crystal, case, method, remark, ¹⁷O C_Q [MHz]
amorphous In-Zn oxide (In:Zn = 5:1), "O atom (bonded to 4 In at 2.10 to 2.18 Å), defect-free, quenched sample 5", LAK on r²SCAN geometries, such values missed their lab check; a learned potential made the glass, -2.15